DFT results

[r²SCAN+rVV10] Ga6S4Se5 (space group Pmmn), (001) surface: ionization energy = 5.2 eV
[DFT (r2SCAN)] CuHfS3Tl (space group Pnma), (001) surface: ionization energy = 4.7 eV
[r²SCAN+rVV10] GeS2 (space group C2/c), (001) surface: ionization energy = 6.3 eV
[r²SCAN+rVV10] As2OSr4 (space group I4/mmm), (001) surface: ionization energy = 3.2 eV
[r²SCAN+rVV10] chalcopyrite AgInTe2, (110) surface: ionization energy = 5.4 eV
[DFT (r2SCAN)] S3SiZn (space group P4_2/mnm), (101) surface: ionization energy = 6.6 eV
[DFT (r2SCAN)] K2Hf3O6(O2) (space group P21/m), (100) surface: ionization energy = 3.8 eV
[DFT (r2SCAN)] AsCdSbZn (space group Pca2_1), (100) surface: ionization energy = 4.8 eV
[DFT (r2SCAN)] Cs3AlO3 (space group C2/m), (11-1) surface: ionization energy = 2.4 eV
[DFT (r2SCAN)] Ba3IrO9Sc2 (space group Immm), (001) surface: ionization energy = 3.5 eV
[r²SCAN+rVV10] ClGaTe (space group Pnnm), (010) surface: ionization energy = 6.8 eV
[DFT (r2SCAN)] In2Ti2O7 (space group Fd-3m), (211) surface: ionization energy = 6.6 eV